Calculated properties

trigonal ordered Mg0.5Cd0.5Se in P3m1 by r²SCAN+rVV10 -> energy separation between the two highest valence bands 0.00 eV